## SrCuAl3 (I4mm), (112) surface
r²SCAN results
surface energy σ: 1.01 J/m^2

## InRbO₂ (Pbca, #61), carriers: electrons
HSE06 with spin-orbit coupling where it matters, at 300 K results
density of states effective mass for electrons mde with the HSE06 hybrid functional: 0.36 m₀

## Rh₃LiO₆ (Pnma, #62)
r²SCAN results
V/N: 10.7 Å^3/atom

## Be₇P₃ON₉ (Pmc2₁, #26)
HSE06 results
calculated minimum direct energy gap: 6.69 eV